Calculated properties

revPBE gives a (10-10) film of SiO2 (about 7 Å thick, with Se for the outermost O) an ionization energy of 5.88 eV.
HSE06 hybrid DFT predicts that trigonal MgZn3S2Se2(11-20) surface (P3m1, trigonal) (t_film = 10.0 Å) has an ionization energy of 6.51 eV.
DFT-LDA gives a two-dimensional (2D) nanosheet of monoclinic W3S5Te (Cm, monoclinic) (2 monolayers) (remark: doubtful) an ionization energy of 4.60 eV.
DFT (PBEsol) predicts that S incorporated on the I sublattice (SI) in a sheet of CdI2 (in-plane strain ε_xx = ε_yy = +1%, 4.17% S) has an ionization energy of 6.32 eV.
HSE06@PBE gives the (11-20) surface of GaAl2As3 (P3m1) (4.0 Å film) an ionization energy of 5.89 eV.
DFT (PBEsol) predicts that monoclinic Sr2MgB2O6(100) surface (C2/m, monoclinic) (t_film = 7.9 Å) has an ionization energy of 4.46 eV.
PBE+D3(BJ) predicts that a two-dimensional (2D) nanosheet of monoclinic CdBiO2Cl (P21/m, monoclinic) (1-layer) has an ionization energy of 6.90 eV.
rev-vdW-DF2 gives a two-dimensional (2D) nanosheet of WSeTe (remark: doubtful) an ionization energy of 5.55 eV.
DFT (PBEsol) predicts that a two-dimensional (2D) nanosheet of Al2SeS (remark: doubtful) has an ionization energy of 6.03 eV.
DFT (PBEsol) gives orthorhombic Ag2Tl2AsCl(100) surface (Pmn21, orthorhombic) (t_film = 4.6 Å) an ionization energy of 4.63 eV.
revTPSS predicts that wurtzite AlP(11-20) surface (t_film = 9.7 Å) has an ionization energy of 5.82 eV.
DFT (PBEsol) predicts that monoclinic MgSiO3(100) surface (C2/m, monoclinic) (t_film = 20.7 Å) has an ionization energy of 6.54 eV.